Calculated properties

## SnO2 (P42/mnm) with P on 4.17% of the Sn sites (1.1×10²¹ cm⁻³), periodic array of neutral dopants, at the undoped r2SCAN lattice, no spin-orbit coupling
r²SCAN results
remark: not checked against measurements
number of free electrons per dopant: 1